Simulation summary

Within PBEsol ΔSCF on r2SCAN+rVV10 geometries, a Zr atom (in C12H29O4Zr; bonded to 4 O, and to 2 O of the surface) of reacted Zr(OiPr)4 (turned into C12H29O4Zr (with H from the slab, on O)) on α-cristobalite SiO2(101) surface with 4.9 single silanol groups per nm² (coverage 0.61 per nm²) (remark: its lab check passed, but had no case like this; its calibration, in a metal, may not carry over; other products may be lower; less sure for a transition metal in a compound) is found to have a Zr 3d5/2 binding energy (referenced to the vacuum level of the adsorbate-free surface, calibrated to one measured line) of 186.29 eV. A surface Zr atom (bonded to 6 O, and to O of the adsorbate; 1.6 Å below the adsorbate-free surface's top heavy atom) beside intact adsorbed butanal on hydroxylated monoclinic ZrO2(-111), with 4.5 bridging OH per nm² (coverage 0.75 per nm²) was studied in PBEsol ΔSCF on r2SCAN+rVV10 geometries (remark: its lab check passed, but had no case like this; its calibration, in a metal, may not carry over; a bond of the surface opens; less sure for a transition metal in a compound), where its Zr 3d5/2 binding energy (referenced to the vacuum level of the adsorbate-free surface, calibrated to one measured line) equals 185.72 eV. Within r2SCAN ΔSCF on r2SCAN+rVV10 geometries, a Zr atom (in H2O2Zr; bonded to 2 O, and to 2 O of the surface) of the adsorbed product of the step O-H* + O-Zr(OH)3* → (O)2Zr(OH)2* + H2O (earlier: ZrCl4 binds at O-H and loses Cl as HCl, then H2O replaces the grafted group's Cl with OH, releasing HCl (three times)) on monoclinic HfO2(-111) hydroxylated to 2.3 bridged and 2.3 terminal OH groups/nm² (coverage 0.76 per nm²) (remark: its lab check passed, but had no case like this; its calibration, in a metal, may not carry over; the product may have lower forms; less sure for a transition metal in a compound) is found to have a Zr 3d5/2 binding energy (referenced to the vacuum level of the adsorbate-free surface, calibrated to one measured line) of 186.94 eV.